formula & symmetry & system & theory & remark & result \\
\hline
ferroelectric lithium metaniobate & - & substitutional N on the O site, μ$_{i}$ = μ$_{i}$(pure element) for every species & HSE06 & not checked against measurements & formation energy for E$_{F}$ in the middle of the band gap 4.82 eV; energetically most favorable charge state, Fermi level halfway between VBM and CBM -1 e; charge-state +4 formation energy (E$_{F}$ at the VB maximum) -4.55 eV; charge-state -1 formation energy (E$_{F}$ at the VB maximum) 7.43 eV \\
Au (gold) & - & substitutional Sc impurity & r2SCAN & the same calculation in PBEsol missed its lab check & V$_{rel}$ 1.7 Å3; biaxial strain coefficient of the formation energy, (111) plane, tensile strain positive -9 meV/%; ∂E$_{form}$/∂ε for [100] uniaxial loading with free lateral relaxation, tensile strain positive -1 meV/% \\
otherwise adsorbate-free Ge(001)-(2×1) & - & reaction SiH2* → SiH* + H* (decomposition of an adsorbed fragment; the group's H moves to a surface Ge atom that is bonded to its site) bridging neighbouring atoms of two dimers in one row (Ge and Ge), lateral cell area of 2.56 nm² & RPBE//r2SCAN+rVV10 & not checked against measurements & energy of reaction 0.50 eV; reaction energy into the product at the optimal site identified -0.06 eV \\
gaseous GaH2(NEt2) & - & name: (diethylamido)dihydridogallium & ωB97M-V//ωB97X-D3(BJ) & not checked against measurements; the ion is at best metastable & adiabatic electron affinity E$_{ea}$ -0.05 eV; negative-ion vertical detachment energy 0.77 eV \\
NbAl$_{3}$ (niobium trialuminide) & I4/mmm & (101) surface plane, outer planes as cut: Al/Nb/Al/Al at depths of 0.0/0.9/1.8/2.6 Å, axes: 3.8 × 3.8 × 8.6 Å & optB88-vdW//rev-vdW-DF2 & not checked against measurements & E$_{vac}$ − E$_{F}$ 4.53 eV \\
a bilayer of WSSe (Se-W-S from the bottom) on MoSe2 midway between AbA BaB and AbA CbC stacking & - & sites lettered from the bottom, anions in capitals, strained to a common lattice & rev-vdW-DF2 & not checked against measurements & out-of-plane potential difference (top minus bottom, in vacuum) -677.3 mV \\
the gas-phase dissociative ionization e⁻ + Ni(CO)(N2) → Ni(N2) + CO⁺ + 2 e⁻ & - & - & r2SCAN-D4//ωB97X-D3(BJ) & not checked against measurements & minimum energy thermochemically required for the reaction at 0 K 16.44 eV \\
Si(100)(2×1)-F, one F atop each dimer atom & - & etch step F2(g) → F (on a further Si and a further Si) + F (on a further Si), with the surface's Si-Si parted (the first reaction of F2 near the Si-Ge back bond of (*Ge)SiF3; once the site has reacted with 2 F2; Ge in place of two of the site's Si neighbours), A = 1.18 nm² per surface cell & r2SCAN+rVV10 & the saddle may be that of another motion & F···F separation in the transition state, a bond that is broken 1.41 Å; lower bound on the imaginary frequency of the transition state 50 1/cm \\
body-centered cubic Mo(110) with one adsorbed N atom in each surface cell & - & surface unit cell of area 112 Å² & r2SCAN + Boltzmann transport & this method missed its lab check & drift-momentum loss fraction 1 − p on electron scattering (specular = 0) 0.409; direction-averaged (ρ − ρ$_{bulk}$)·d per surface of a thick film 4.31 μΩ cm nm; one surface's contribution to (ρ − ρ$_{0}$)d in a thick film with current along [001] 5.06 μΩ cm nm; one surface's contribution to (ρ − ρ$_{0}$)d in a thick film with current along [1$\bar{1}$0] 3.57 μΩ cm nm; diffuse scattering cross section per defect 34.1 Å²; rise in ρd above the clean-surface value, normalised to one defect per nm² 3.59 μΩ cm nm \\
amorphous 1:2:1 indium-gallium-zinc oxide & - & In atom (bonded to 6 O at 2.10 to 2.42 Å), pristine, quenched model 3 & r2SCAN & such values missed their lab check, which had only other elements; a learned potential made the glass; the sign means little, as η is near 1 & indium-115 quadrupolar coupling C_Q 96 MHz; η$_{Q}$ 0.96 \\
cyclo[C(CH2CH3)CH2CH2CH2CH] adsorbed on Si-terminated CoSi2(111) & - & - & RPBE//rev-vdW-DF2 & the same calculation in rev-vdW-DF2 missed its lab check & adsorption energy, with more negative values meaning stronger binding 0.31 eV; formation energy with CH$_{4}$(g) and H$_{2}$(g) as reference states 7.11 eV \\
Ru_6 on TiN(111) whose next N layer is fully replaced by O & - & lowest-energy non-flat-lying structure & r2SCAN+rVV10 & an idealized termination & smallest Ru-Ru separation within the cluster 2.23 Å; shortest bond length to surface O 2.06 Å; Q$_{Bader}$ of the cluster 1.57 e; total Hirshfeld spin moment of the cluster 0.1 μ_B; E$_{adh}$ (vs. isolated cluster at its as-adsorbed geometry, positive if bound) 5.47 eV \\